LaRuPbSi (P21/m); HSE06; DOS within ~0.4 eV of E_F 0.301 states/eV per atom
Ni3Ti-type Pt3Ti; r²SCAN; DOS within ~0.4 eV of E_F 0.502 states/eV per atom
rhombohedral Ni4CaO8 (R-3m); optB88-vdW; DOS within ~0.4 eV of E_F 0.613 states/eV per atom; spin polarization P close to the Fermi level 39.84 %; largest local magnetic moment (spin contribution) 1.164 Bohr magnetons
monoclinic VW3S5Se3 (Pm), neutral W vacancy (site 3 of 3), 24-atom simulation cell; r2SCAN+rVV10+SOC; DOS within ~0.4 eV of E_F 0.366 states/eV per atom
tetragonal Al21Pt8 (I41/a), Co-on-Pt substitution (10-fold site), 1 out of 16; r2SCAN-L; DOS within ~0.4 eV of E_F 0.215 states/eV per atom
monoclinic Mo3V2NbSi2 (C2); TASK; DOS within ~0.4 eV of E_F 0.432 states/eV per atom
monoclinic Sc5S7 (C2/m), neutral S vacancy (site 4 of 4), 36-atom simulation cell; r²SCAN; DOS within ~0.4 eV of E_F 0.309 states/eV per atom
trigonal Sn2GeSi (P-3m1), neutral Si vacancy, 32-atom simulation cell; HSE06; DOS within ~0.4 eV of E_F 0.237 states/eV per atom
trigonal Pt2ZrSe4Te2 (P3m1), neutral Se-on-Te antisite defect (next to 3 Pt), 36-atom simulation cell; r2SCAN+D3(BJ)+SOC; DOS within ~0.4 eV of E_F 0.208 states/eV per atom
rhombohedral Bi3Se4 (R-3m), P-on-Se substitution (6-fold site), 1 out of 16; HSE06+D3(BJ); DOS within ~0.4 eV of E_F 0.287 states/eV per atom
Mn3SnC (Pm-3m), N substituting for C, 1 in 7; PBEsol; DOS within ~0.4 eV of E_F 0.804 states/eV per atom; spin polarization P close to the Fermi level -28.77 %; total spin magnetic moment of the cell 19.91 Bohr magnetons; largest local magnetic moment (spin contribution) 0.947 Bohr magnetons
rhombohedral Sn2Pd3Ca2 (R3m), neutral Ca vacancy (13-fold site), 28-atom simulation cell; r²SCAN (remark: doubtful: the cell, or its vacuum, may be too small for this result); DOS within ~0.4 eV of E_F 0.516 states/eV per atom
monoclinic TaBa5N4F2 (Cm), S-on-N substitution (4-fold site), 1 out of 12; BEEF-vdW; DOS within ~0.4 eV of E_F 0.233 states/eV per atom
cubic SnPdNiHf (F-43m); PBEsol; DOS within ~0.4 eV of E_F 0.487 states/eV per atom; enthalpy of mixing ΔH_mix from the Fm-3m end members HfPd2Sn and HfNi2Sn 35.46 meV/atom
triclinic Au8Ca3Si3 (P-1); WC; DOS within ~0.4 eV of E_F 0.357 states/eV per atom
tetragonal Ga3Au4Ba2Sb (P-4m2); LDA; DOS within ~0.4 eV of E_F 0.490 states/eV per atom
tetragonal BiAl2Pd9 (P4/mmm), Sn-on-Bi substitution, 1 out of 4; PBEsol; DOS within ~0.4 eV of E_F 0.567 states/eV per atom
Rh8CoNi (P2/m); r²SCAN; DOS within ~0.4 eV of E_F 1.243 states/eV per atom; spin polarization P close to the Fermi level -6.74 %; largest local magnetic moment (spin contribution) 2.175 Bohr magnetons
Nb3Au2 (I4/mmm), W substituting for Nb (next to 2 Au and 12 Nb), 6.67% W; HSE06; DOS within ~0.4 eV of E_F 0.477 states/eV per atom
NbPt7 (C2/m), neutral Nb-on-Pt antisite (next to 12 Pt), 32-atom cell; HSE12; DOS within ~0.4 eV of E_F 0.427 states/eV per atom
trigonal TaZrHfSe6 (P3m1), Te-on-Se substitution (site 2 of 6), 1 out of 24; HSE06+D3(BJ); DOS within ~0.4 eV of E_F 0.226 states/eV per atom
Mg2RhAu (Fm-3m), neutral Rh-on-Mg antisite, 32-atom cell; HISS; DOS within ~0.4 eV of E_F 0.341 states/eV per atom
IrIn2 (Fm-3m), neutral In interstitial, 24-atom cell; r²SCAN; DOS within ~0.4 eV of E_F 0.390 states/eV per atom
Ba3Zn4Ge2 (C2/m), neutral Ba vacancy (site 2 of 2), 27-atom cell; HSE06; DOS within ~0.4 eV of E_F 0.420 states/eV per atom
rhombohedral Hf2Mg3 (R-3m); rVV10; DOS within ~0.4 eV of E_F 0.661 states/eV per atom
orthorhombic VNb2Ti3N6 (Pmm2); PBEsol; DOS within ~0.4 eV of E_F 0.498 states/eV per atom
SrAl (Cmcm), neutral Sr vacancy, 32-atom cell; r2SCAN+SOC; DOS within ~0.4 eV of E_F 0.669 states/eV per atom
rhombohedral NiCo2FeSe6 (R3), Mn-on-Co substitution (site 2 of 2), 1 out of 6; HSE06; DOS within ~0.4 eV of E_F 0.263 states/eV per atom; spin polarization P close to the Fermi level 47.73 %; total spin magnetic moment of the cell 10.89 Bohr magnetons; largest local magnetic moment (spin contribution) 4.126 Bohr magnetons
trigonal Pd6Ca2Sb3 (P31m); OFR2; DOS within ~0.4 eV of E_F 0.389 states/eV per atom
trigonal PtZrS3Te (P3m1); rVV10 (remark: doubtful: the average over energy may be far from the value at the Fermi level itself, and can even change the other way); DOS within ~0.4 eV of E_F 0.273 states/eV per atom
MnFe3Ni8 (F222), Pt substituting for Fe (next to 12 Ni), 1 in 9; r2SCAN+rVV10; DOS within ~0.4 eV of E_F 0.727 states/eV per atom; spin polarization P close to the Fermi level -59.09 %; total spin magnetic moment of the cell 51.91 Bohr magnetons; largest local magnetic moment (spin contribution) 3.591 Bohr magnetons
In6GaTe6Se (Cm), neutral Te vacancy (site 4 of 6), 42-atom cell; r²SCAN; DOS within ~0.4 eV of E_F 0.341 states/eV per atom